At the RPBE level, HfSnSi2O8 (P-1) (remark: doubtful: it includes the strain energy of another functional's geometry) shows an energy of mixing ΔE_mix (reference states: SnSi3O8 and SnHf3O8, both in space group C2/m) of 48.02 meV/atom.